Calculated properties

compound & symmetry & method & hole effective mass along a direction 5° from [101] [mₑ] & m$_h$* (20° from b*) [mₑ] & hole effective mass along a direction 20° from [10−1] [mₑ] \\
\hline
triclinic MgCr$_3$(SO$_4$)$_6$ & No. 1 & r2SCAN+U & 4.2 & 7.7 & 17 \\